First-principles data

Compound; Symmetry; Case; Theory; Result
Fe-Pt-Ni compound Fe2Pt3Ni3; Cmmm; ε_[010] = +3%, uniaxial; MACE-MPA-0 (machine-learned potential); atomic volume 13.3 Å³ per atom
PbZnTe2; P63mc; -; PET-OMat-S (machine-learned potential); ΔHf -0.32 eV/atom